{"compound": "β-Ga2O3", "space_group": "C2/m", "system": "Se on O's site, threefold (two octahedral Ga neighbors) O site, neutral", "method": "r2SCAN", "on-site spring constant k_min of selenium in the most compliant direction [eV/Å²]": 11.7, "intermediate principal on-site spring constant k_mid of selenium [eV/Å²]": 14.0, "on-site spring constant k_max of selenium in the direction of greatest stiffness [eV/Å²]": 23.6}
{"compound": "B1 magnesium monoxide", "system": "point defect Se_{O}, zero net charge", "method": "PBEsol", "Se self-force constant (same in all directions) [eV/Å²]": 22.2}
{"compound": "bixbyite indium sesquioxide", "space_group": "Ia3̄", "system": "point defect Se_{O}, zero net charge", "method": "PBEsol", "on-site spring constant k_min of selenium in the most compliant direction [eV/Å²]": 7.8, "intermediate principal on-site spring constant k_mid of selenium [eV/Å²]": 10.7, "on-site spring constant k_max of selenium in the direction of greatest stiffness [eV/Å²]": 23.1}
{"compound": "diamond-cubic germanium", "space_group": "Fd3̄m", "system": "point defect Se_{Ge}, defect charge +1, spin magnetic moment 1 μB", "method": "PBEsol", "remark": "from a small supercell, whose images affect the defect strongly; the host's gap nearly or wholly closes in this functional; sensitive to a small gap between the defect's levels", "on-site spring constant k_min of selenium in the most compliant direction [eV/Å²]": 5.5, "intermediate principal on-site spring constant k_mid of selenium [eV/Å²]": 5.5, "on-site spring constant k_max of selenium in the direction of greatest stiffness [eV/Å²]": 6.1}
{"compound": "ZnInGaO₄ (IGZO)", "space_group": "R3m", "system": "point defect Se_{O}, ordered crystal model, uncharged defect, O site in a 1 Ga/3 Zn coordination shell", "method": "PBEsol", "remark": "its small supercell probably lowers the symmetry", "on-site spring constant k_min of selenium in the most compliant direction [eV/Å²]": 12.7, "intermediate principal on-site spring constant k_mid of selenium [eV/Å²]": 13.9, "on-site spring constant k_max of selenium in the direction of greatest stiffness [eV/Å²]": 13.9}
{"compound": "4H-carborundum", "space_group": "P6₃mc", "system": "point defect Se_{C}, 4H, hex. C lattice site, uncharged", "method": "PBEsol", "remark": "from a small supercell, whose images affect the defect strongly", "on-site spring constant k_min of selenium in the most compliant direction [eV/Å²]": 15.4, "intermediate principal on-site spring constant k_mid of selenium [eV/Å²]": 20.2, "on-site spring constant k_max of selenium in the direction of greatest stiffness [eV/Å²]": 20.2}
{"compound": "cubic BAs", "space_group": "F-43m", "system": "Se on As's site, charge +1", "method": "r2SCAN", "Se self-force constant (same in all directions) [eV/Å²]": 15.9}